r²SCAN+D3(BJ) run on rhombohedral BiSbSeS2 (R3m, No. 160) (remark: doubtful: it includes the strain energy of another functional's geometry) finished: energy of mixing from BiSbS3 and BiSbSe3 in the R3m structure = -11.28 meV/atom